Computed values

Formula & Symmetry & Case & Theory & Remark & Result \\
\hline
SrWO4 & C2/c & Co-for-W substitution, sublattice concentration 1/4 & DFT-HSE06 & - & theoretical width of the largest electronic gap close to E_F 2.177 eV; theoretical energy gap between occupied and unoccupied states 2.177 eV; total magnetic moment per cell 3 Bohr magnetons; max. atomic spin moment m_s 1.849 Bohr magnetons \\
MgZnSe2 & Cm & neutral Zn vacancy (site 3 of 3), 24-atom cell & DFT-r2SCAN & - & average outward relaxation of the first-neighbor shell around the defect 0.007 Å; largest displacement of a host atom 0.203 Å \\
FrZnAs & P63/mmc & In-for-Zn substitution, sublattice concentration 1/8 & DFT-HSE06 & doubtful & total magnetic moment per cell 0.000 Bohr magnetons; max. atomic spin moment m_s 0.000 Bohr magnetons \\
Ti2NbMo3N6 & R3 & - & DFT-HSE06 & - & electronic DOS in a window of about ±0.4 eV centered on the Fermi energy 0.273 states/eV per atom \\
Ag5Al7 & Pm & Cd-for-Ag substitution (site 1 of 4), sublattice concentration 1/10 & DFT-r2SCAN & - & electronic DOS in a window of about ±0.4 eV centered on the Fermi energy 0.294 states/eV per atom \\
ordered CdS0.75Se0.25 & Pmn21 & (110) surface, 10.9 Å thick film & DFT-r2SCAN & - & electron affinity 4.24 eV \\
K4BeP2 & R-3m & - & DFT-HSE06 & - & theoretical bandgap 1.81 eV \\
BaCaCuBiO5 & P4mm & neutral Ca vacancy, 36-atom simulation cell & PBEsol+DMFT & doubtful: the cells may be in different spin or electronic states, so their differences needn't come from the stated change & largest persistent d-electron local moment in the paramagnet 0.526 Bohr magnetons; maximum equal-time d-shell moment 0.893 Bohr magnetons \\
Mg2Pt9Sn & P4/mmm & - & DFT-r2SCAN & - & electronic DOS in a window of about ±0.4 eV centered on the Fermi energy 0.655 states/eV per atom \\
NbVMo8Si6 & C2 & neutral Si vacancy (next to 8 Mo and 2 Si), 32 atoms per supercell, pure elements as reference & r2SCAN+SOC & doubtful: it includes the strain energy of another functional's geometry & ΔE_f 2.38 eV \\
ZrInN2 & P4/nmm & - & BEEF-vdW & - & theoretical bandgap 0.00 eV \\
BaScCuTe3 & Cmcm & - & DFT-HSE06 & - & theoretical width of the largest electronic gap close to E_F 0.888 eV; theoretical energy gap between occupied and unoccupied states 0.888 eV \\